Computed values

formula & system & theory & ionization potential [eV] \\
\hline
rhombohedral InSe & atomically thin sheet, 3 monolayers & PBE0@PBE & 6.11 \\